Calculated properties

Ni<sub>72</sub>Al<sub>18</sub>C<sub>10</sub> as a non-crystalline solid, melt-quenched, ferromagnetic initial moments, static lattice | r²SCAN + Kubo-Greenwood on PBEsol geometries (remark: the same calculation in PBEsol missed its lab check on glasses; some light atoms bonded to each other; this functional tends to overestimate metals' moments; a learned potential made the glass) | single-channel residual resistivity for spin along the starting moments 180 uOhm cm | spin-down residual resistivity, down being antiparallel to the initial moments 210 uOhm cm
VSi2 in P6222, randomly placed interstitial O atoms, 3.2 per 100 lattice sites, begun with parallel moments, atoms at rest, averaged over directions | PBEsol + Kubo-Greenwood (remark: not checked against measurements; the host has few or slow carriers, so it may be off severalfold; the interstitials may not be on their most stable site; another site could change it twofold or more) | residual resistivity ρ_↑ of the spin channel parallel to the initial magnetic moments 270 uOhm cm | residual electrical resistivity of the down-spin subband alone (initial moments taken as spin up) 270 uOhm cm